DFT results

moganite (silica) [No. 15] / an optimally tuned hybrid (PBE-based) / computed lowest direct band gap minus fundamental band gap from the optimally tuned hybrid 0.19 eV / optimally tuned short-range exact-exchange fraction 39.2 % / second central moment of the Wannier function used in the tuning procedure 1.31 Å²
ordered BeTe0.75Se0.25 [No. 115] / an optimally tuned hybrid (PBE-based, with a spin-orbit correction) / computed lowest direct band gap minus fundamental band gap from the optimally tuned hybrid 0.00 eV
ordered HfSe0.5S2.5 [No. 6] / an optimally tuned hybrid (PBE-based, with a spin-orbit correction) / computed lowest direct band gap minus fundamental band gap from the optimally tuned hybrid 0.08 eV
BaGaF5 [No. 19] / an optimally tuned hybrid (PBE-based, with a spin-orbit correction) / computed lowest direct band gap minus fundamental band gap from the optimally tuned hybrid 0.00 eV
MgCdSi2As4 [No. 82] / an optimally tuned hybrid (PBE-based, with a spin-orbit correction) / computed lowest direct band gap minus fundamental band gap from the optimally tuned hybrid 0.02 eV
strontium orthoborate [No. 167] / an optimally tuned hybrid (PBE-based, with a spin-orbit correction) / computed lowest direct band gap minus fundamental band gap from the optimally tuned hybrid 0.03 eV
CaNdAlO4 [No. 107] / an optimally tuned hybrid (PBE-based) (remark: 4f levels left out) / computed lowest direct band gap minus fundamental band gap from the optimally tuned hybrid 0.56 eV / optimally tuned short-range exact-exchange fraction 28.2 % / second central moment of the Wannier function used in the tuning procedure 1.16 Å²
BaCuScS3 [No. 63] / an optimally tuned hybrid (PBE-based, with a spin-orbit correction) / computed lowest direct band gap minus fundamental band gap from the optimally tuned hybrid 0.24 eV
ZnSb2O4 [P42/mbc] / an optimally tuned hybrid (PBE-based, with a spin-orbit correction) / computed lowest direct band gap minus fundamental band gap from the optimally tuned hybrid 0.03 eV
ilmenite-type magnesium metagermanate [No. 148] / an optimally tuned hybrid (PBE-based, with a spin-orbit correction) / computed lowest direct band gap minus fundamental band gap from the optimally tuned hybrid 0.12 eV
ZnGa2GeN4 [Pmn21] / an optimally tuned hybrid (PBE-based, with a spin-orbit correction) / computed lowest direct band gap minus fundamental band gap from the optimally tuned hybrid 0.00 eV
Be2Si2As3P [No. 5] / an optimally tuned hybrid (PBE-based, with a spin-orbit correction) / computed lowest direct band gap minus fundamental band gap from the optimally tuned hybrid 0.08 eV
Sr(SeH)I [P63mc] / an optimally tuned hybrid (PBE-based, with a spin-orbit correction) / computed lowest direct band gap minus fundamental band gap from the optimally tuned hybrid 0.02 eV
CuHg2AlS4 [No. 82] / an optimally tuned hybrid (PBE-based, with a spin-orbit correction) / computed lowest direct band gap minus fundamental band gap from the optimally tuned hybrid 0.00 eV
tetragonal barium peroxide [No. 139] / an optimally tuned hybrid (PBE-based, with a spin-orbit correction) / computed lowest direct band gap minus fundamental band gap from the optimally tuned hybrid 0.00 eV
ordered GaTe0.25Se0.75 [No. 186] / an optimally tuned hybrid (PBE-based, with a spin-orbit correction) / computed lowest direct band gap minus fundamental band gap from the optimally tuned hybrid 0.00 eV
spinel zinc gallate [No. 227] / an optimally tuned hybrid (PBE-based, with a spin-orbit correction) / computed lowest direct band gap minus fundamental band gap from the optimally tuned hybrid 0.19 eV
ordered In0.75Ga0.25P [No. 121] / an optimally tuned hybrid (PBE-based, with a spin-orbit correction) / computed lowest direct band gap minus fundamental band gap from the optimally tuned hybrid 0.00 eV
rosiaite-type strontium metaantimonate / an optimally tuned hybrid (PBE-based, with a spin-orbit correction) / computed lowest direct band gap minus fundamental band gap from the optimally tuned hybrid 0.22 eV
Zr3GeO8 [I-42m] / an optimally tuned hybrid (PBE-based, with a spin-orbit correction) / computed lowest direct band gap minus fundamental band gap from the optimally tuned hybrid 0.18 eV
ordered Mg0.25Zn0.75Se [No. 215] / an optimally tuned hybrid (PBE-based, with a spin-orbit correction) / computed lowest direct band gap minus fundamental band gap from the optimally tuned hybrid 0.00 eV
MgHgSn2P4 [I-4] / an optimally tuned hybrid (PBE-based, with a spin-orbit correction) / computed lowest direct band gap minus fundamental band gap from the optimally tuned hybrid 0.00 eV
ordered MgTe0.8S0.2 [No. 119] / an optimally tuned hybrid (PBE-based, with a spin-orbit correction) / computed lowest direct band gap minus fundamental band gap from the optimally tuned hybrid 0.00 eV
Mg3HgSe4 [P-43m] / an optimally tuned hybrid (PBE-based, with a spin-orbit correction) / computed lowest direct band gap minus fundamental band gap from the optimally tuned hybrid 0.00 eV
ordered In0.75Al0.25Sb [No. 215] / an optimally tuned hybrid (PBE-based, with a spin-orbit correction) / computed lowest direct band gap minus fundamental band gap from the optimally tuned hybrid 0.00 eV
SrSnTeO6 [No. 149] / an optimally tuned hybrid (PBE-based, with a spin-orbit correction) / computed lowest direct band gap minus fundamental band gap from the optimally tuned hybrid 0.12 eV
MgSiAsP [Cc] / an optimally tuned hybrid (PBE-based, with a spin-orbit correction) / computed lowest direct band gap minus fundamental band gap from the optimally tuned hybrid 0.00 eV
BaSF [C2/m] / an optimally tuned hybrid (PBE-based, with a spin-orbit correction) / computed lowest direct band gap minus fundamental band gap from the optimally tuned hybrid 0.05 eV
ditellurium pentoxide [No. 4] / an optimally tuned hybrid (PBE-based, with a spin-orbit correction) / computed lowest direct band gap minus fundamental band gap from the optimally tuned hybrid 0.24 eV
beryllium telluride [No. 216] / an optimally tuned hybrid (PBE-based, with a spin-orbit correction) / computed lowest direct band gap minus fundamental band gap from the optimally tuned hybrid 1.80 eV
NaCaBO3 [Pc] / an optimally tuned hybrid (PBE-based) / computed lowest direct band gap minus fundamental band gap from the optimally tuned hybrid 0.00 eV / optimally tuned short-range exact-exchange fraction 39.0 % / second central moment of the Wannier function used in the tuning procedure 0.95 Å²
Ga2Ge2O7 [P21/c] / an optimally tuned hybrid (PBE-based, with a spin-orbit correction) / computed lowest direct band gap minus fundamental band gap from the optimally tuned hybrid 0.00 eV